Calculated properties

polar orthorhombic (Pca21) Hf0.5Zr0.5O2 with Ga on 6.25% of the cation sites and compensating vacancies on 1.56% of the O sites ((111) film at 0% biaxial strain, one quasi-random Hf15Zr15Ga2O63 cell, single domain, axis 1 the long one and 3 along the polarization as counted from fluorite) was studied in LDA (remark: not checked against measurements), where its effective thin-film piezoelectric coefficient d33,f (substrate-clamped, along the surface normal) equals -2.08 pm/V.
H elimination from adsorbed cyclo[CH(SiH₂)CHCHCHCH] to adsorbed cyclo[CH(SiH)CHCHCHCH] plus adsorbed H on the Si-terminated NbSi₂(101̄2) surface was studied in r2SCAN+rVV10//rev-vdW-DF2 (remark: the same calculation in rev-vdW-DF2 missed its lab check), where its activation barrier relative to the adsorbed reactant equals 0.77 eV.
polar o-HfO₂ with 12.5% of the cations replaced by Bi and 3.12% of the O sites left vacant as compensation (stress-free, one quasi-random Hf28Bi4O62 cell, single domain, axis 1 the long one and 3 along the polarization as counted from fluorite) was studied in r2SCAN+rVV10 (remark: not checked against measurements), where its C11 equals 302 GPa, its C22 equals 339 GPa, its C33 equals 339 GPa, its C23 equals 120 GPa, its C13 equals 95 GPa and its C12 equals 127 GPa.
Within r²SCAN, CrTa₂B₂ in P4/mbm (r2SCAN structure) is found to have a ρ₀λ product along a (constant mean free path approximation) of 34.7 ×10⁻¹⁶ Ω m², a ρ₀λ product along c (constant mean free path approximation) of 21.5 ×10⁻¹⁶ Ω m² and a ρ0λ from the directionally averaged conductivity in the constant-mean-free-path approximation of 28.8 ×10⁻¹⁶ Ω m².